First-principles data

When the (103) surface of Ir₃Ge [I4/mcm, No. 140] is calculated with DFT (r2SCAN), the surface energy σ is 2.4 J m-2.
When CrP₄ [C2/c, No. 15] is calculated with DFT (r2SCAN) (remark: the magnetic order is undecided), the largest site-resolved magnetic moment is 1.54 μ_B, the saturation magnetization is 0.00 T, the absolute value of the spin polarization at E_F is 0.00 % and the ferromagnetic stabilization energy relative to the lowest competing magnetic order is -4 meV per magnetic atom.